First-principles data

We ran HSE06 ΔSCF on r2SCAN+rVV10 geometries on a surface Si atom (bonded to 3 N, and to O of the adsorbate; 1.3 Å below the adsorbate-free surface's top heavy atom) beside adsorbed atomic O on β-Si3N4(10-10) (4.5 NH2/nm², 4.5 NH/nm²) (coverage 0.76 per nm²) (remark: its lab check passed, but had no case like this; at best metastable, as a reacted form is lower; a bond of the surface opens) and found that its Si 2p3/2 binding energy (referenced to the vacuum level of the adsorbate-free surface, calibrated to one measured line) is 105.90 eV and its Si 2p3/2 BE shift from the substrate signal is 0.31 eV.

We ran r2SCAN ΔSCF on r2SCAN+rVV10 geometries on a Si atom (bonded to 3 O and C) of intact adsorbed (3-aminopropyl)triethoxysilane on clean (0001) surface of ruthenium (coverage 0.63 per nm²) (remark: its lab check passed, but had no case like this) and found that its Si 2p3/2 core-level binding energy (CLBE, Fermi-level reference, aligned to one measured peak) is 102.71 eV.

When a surface Si atom (bonded to Cl and 2 Si, and to O of the adsorbate; 1.9 Å below the adsorbate-free surface's top heavy atom) beside reacted HCHO (inserted into a surface Si-Si bond) on Si(100)-(2×1) with two Cl atoms per dimer, one at each end (coverage 0.85 per nm²) is calculated with r2SCAN ΔSCF on r2SCAN+rVV10 geometries (remark: other products may be lower), the Si 2p3/2 binding energy (referenced to the vacuum level of the adsorbate-free surface, calibrated to one measured line) is 106.44 eV, the Si 2p3/2 BE shift from the substrate signal is 1.52 eV, the Si 2p3/2 BE shift from the substrate line (initial-state part only) is 0.94 eV and the ΔBE_final(Si 2p3/2) vs. substrate peak is 0.58 eV.

We ran r2SCAN ΔSCF on r2SCAN+rVV10 geometries on a Si atom (in C6H15O3Si; bonded to 3 O, and to O of the surface) of reacted Si(OEt)4 (split into C6H15O3Si (on Hf and O) and C2H5O (on Hf)) on clean monoclinic HfO2(001) slab (coverage 0.95 per nm²) (remark: its lab check passed, but had no case like this; the surface is metastable, as it has a lower form; other products may be lower) and found that its Si 2p3/2 binding energy (referenced to the vacuum level of the adsorbate-free surface, calibrated to one measured line) is 108.86 eV.

We ran r2SCAN ΔSCF on r2SCAN+rVV10 geometries on a surface Si atom (bonded to 2 Si and Ge, and to O of the adsorbate; 3.5 Å below the adsorbate-free surface's top heavy atom) beside reacted H2O2 (split into 2 × OH (on Si)) on Si0.5Ge0.5(100)-(2×1):Cl with one Cl per dimer atom (coverage 0.82 per nm²) (remark: one random arrangement of the alloy; other products may be lower) and found that its Si 2p3/2 binding energy (referenced to the vacuum level of the adsorbate-free surface, calibrated to one measured line) is 106.14 eV, its Si 2p3/2 BE shift from the substrate signal is 0.83 eV, its Si 2p3/2 BE shift from the substrate line (initial-state part only) is 0.50 eV and its ΔBE_final(Si 2p3/2) vs. substrate peak is 0.33 eV.

When a Si atom (in SiH2; bonded to 2 H, and to 2 Si and 2 Ti of the surface) of reacted SiH3Cl (split into SiH3 (on Si and Ti) and Cl (on Ti)) on bare (001) surface of C54-TiSi2 (coverage 0.64 per nm²) is calculated with RPBE ΔSCF on r2SCAN+rVV10 geometries (remark: its lab check passed, but had no case like this; the thin slab distorts; the surface is metastable, as it has a lower form; other products may be lower), the Si 2p3/2 core-level binding energy (CLBE, Fermi-level reference, aligned to one measured peak) is 100.01 eV and the Si 2p3/2 BE shift from the substrate signal is 0.93 eV.

We ran PBEsol ΔSCF on r2SCAN+rVV10 geometries on a surface Si atom (bonded to H, 4 Ni and Si; 0.1 Å above the adsorbate-free surface's top heavy atom) beside intact adsorbed AlHMe2 on clean NiSi(010) (Pnma setting, b the shortest axis) (coverage 0.89 per nm²) (remark: its lab check passed, but had no case like this; the thin slab distorts; the surface is metastable, as it has a lower form; partly dissociated, with a bond stretched by over 18%; at best metastable, as a reacted form is lower) and found that its Si 2p3/2 core-level binding energy (CLBE, Fermi-level reference, aligned to one measured peak) is 99.64 eV and its Si 2p3/2 BE shift from the substrate signal is -0.12 eV.

We ran PBEsol ΔSCF on r2SCAN+rVV10 geometries on a Si atom (in SiH2; bonded to 2 H, and to 3 Ta of the surface) of the adsorbed product of the step SiH2Cl* → SiH2* + Cl* (earlier: SiH2Cl2 dissociates at its bond to Cl) on clean (110) surface of tantalum (coverage 0.81 per nm²) (remark: its lab check passed, but had no case like this; the product may have lower forms) and found that its Si 2p3/2 core-level binding energy (CLBE, Fermi-level reference, aligned to one measured peak) is 99.02 eV.

When a Si atom (bonded to 2 H and 2 N, and to 2 Mo of the surface) of intact adsorbed SiH2(NMe2)2 on clean (110) surface of molybdenum (coverage 0.89 per nm²) is calculated with RPBE ΔSCF on r2SCAN+rVV10 geometries (remark: its lab check passed, but had no case like this), the Si 2p3/2 core-level binding energy (CLBE, Fermi-level reference, aligned to one measured peak) is 100.57 eV.

When a Si atom (in SiH3; bonded to 3 H, and to O of the surface) of the adsorbed product of the step O-H* + SiH3(NiPr2) → O-SiH3* + HNiPr2 on low quartz SiO2(10-10) with 7.6 vicinal hydroxyls per nm² (coverage 0.76 per nm²) is calculated with r2SCAN ΔSCF on r2SCAN+rVV10 geometries (remark: its lab check passed, but had no case like this; the product may have lower forms), the Si 2p3/2 binding energy (referenced to the vacuum level of the adsorbate-free surface, calibrated to one measured line) is 107.41 eV, the Si 2p3/2 BE shift from the substrate signal is -1.38 eV, the Si 2p3/2 BE shift from the substrate line (initial-state part only) is -1.45 eV and the ΔBE_final(Si 2p3/2) vs. substrate peak is 0.07 eV.

When a Si atom (in C3H9Si; bonded to 3 C, and to O of the surface) of reacted SiMe3Cl (split into C3H9Si (on O) and Cl (on Al)) on hydroxylated (0001) surface of α-Al2O3 with OH coverages of 5.1 nm⁻² (terminal) and 5.1 nm⁻² (bridging) (coverage 0.73 per nm²) is calculated with PBEsol ΔSCF on r2SCAN+rVV10 geometries (remark: its lab check passed, but had no case like this; other products may be lower), the Si 2p3/2 binding energy (referenced to the vacuum level of the adsorbate-free surface, calibrated to one measured line) is 107.29 eV.

We ran PBEsol ΔSCF on r2SCAN+rVV10 geometries on a surface Si atom (bonded to 3 C, and to Br of the adsorbate; level with the adsorbate-free surface's top heavy atom) beside reacted HBr (split into Br (on Si) and H (on C)) on bare 4H-SiC(11-20) (coverage 0.93 per nm²) (remark: its lab check passed, but had no case like this; other products may be lower) and found that its Si 2p3/2 binding energy (referenced to the vacuum level of the adsorbate-free surface, calibrated to one measured line) is 105.58 eV and its Si 2p3/2 BE shift from the substrate signal is 0.01 eV.